DFT results

Zr2BaRaO6 (space group P4/mmm) by DFT-r2SCAN -> net spin moment 0.0 μB per atom
FeAgNa2F6 (space group P21/c) by DFT-r2SCAN -> net spin moment 0.0 μB per atom